1. monoclinic P21/c Hf0.5Zr0.5O2 with 3.12% cation-site Mg doping and 1.56% of O sites vacant for charge compensation, clamped to the polar phase's (001) plane at +1% biaxial strain, in its own lowest orientation, one quasi-random Zr16Hf15MgO63 cell: r²SCAN+rVV10 (remark: not checked against measurements) calculated VBM–CBM gap (counting any defect levels) 4.32 eV
2. gas-phase dissociative electron attachment e⁻ + Ru(allyl)(cod) → Ru(allyl)⁻ + cod, cod: 1,5-cyclooctadiene: PBE0-D3(BJ)//ωB97X-D3(BJ) (remark: not checked against measurements; a ground state's spin is unsure; lacks the spin-orbit correction) thermochemical threshold at 0 K 2.76 eV